DFT results

[DFT-r2SCAN] rhombohedral ScTlO3 (space group R3c), carriers: electrons, per-atom: 0.02: r2SCAN-calculated critical temperature for superconductivity at an electron doping level of 0.02 per atom = 0.0 K, r2SCAN-based critical temperature for superconductivity in anisotropic theory under n-type doping of 0.02 electrons per atom = 0.0 K, electron-phonon coupling strength calculated with r2SCAN for 0.02 added electrons per atom = 0.25, ω_log (r2SCAN, electron doping of 0.02 e/atom) = 34.6 meV